Calculated properties

[r2SCAN] KYP2O7 in Cmcm: computed least direct gap = 6.03 eV
[HSE06] C15H15F3O in P2_1: computed least direct gap = 4.64 eV, computed band gap with spin-orbit coupling = 4.64 eV
[HSE06] Nb2Ir2GaSb in I-42d: computed least direct gap = 0.97 eV, computed band gap with spin-orbit coupling = 0.96 eV, computed least direct gap with spin-orbit coupling = 0.96 eV
[r2SCAN+rVV10] Na3AmCl6 in R3: computed least direct gap = 0.74 eV, computed band gap with spin-orbit coupling = 0.43 eV
[r2SCAN+rVV10] C14H11NO4S in P-1: computed least direct gap = 2.50 eV
[r2SCAN+U] AgMnInCl6 in P4_2nm: computed least direct gap = 2.14 eV
[r2SCAN+rVV10] C26H20B2Br2N4O4 in P-1: computed least direct gap = 1.26 eV
[HSE06] LiTl4AcO8 in R3m: computed least direct gap = 0.50 eV, computed band gap with spin-orbit coupling = 0.35 eV, computed least direct gap with spin-orbit coupling = 0.49 eV
[HSE06] Na5NiO2S in P4/mmm: computed least direct gap = 2.80 eV
[HSE06] NiSnTeO6 in P-31c: computed least direct gap = 3.85 eV, computed band gap with spin-orbit coupling = 3.49 eV
[HSE06] Rb2NiF6 in Fm-3m: computed least direct gap = 4.68 eV, computed band gap with spin-orbit coupling = 4.62 eV
[r2SCAN+U] Ac3Al2CrO9 in P-3m1: computed least direct gap = 3.54 eV, computed band gap with spin-orbit coupling = 3.54 eV
[HSE06] KTlNbCl6 in P-31c: computed least direct gap = 1.57 eV
[HSE06] Er3SiO4(SeO3)2F in Pnna (remark: 4f levels left out): computed least direct gap = 5.76 eV
[HSE06] FrAuSiS3 in C2/m: computed least direct gap = 3.26 eV, computed band gap with spin-orbit coupling = 2.86 eV, computed least direct gap with spin-orbit coupling = 3.15 eV
[HSE06] Hg7P4Br6 in P2_1/c: computed least direct gap = 2.58 eV, computed band gap with spin-orbit coupling = 2.41 eV, computed least direct gap with spin-orbit coupling = 2.55 eV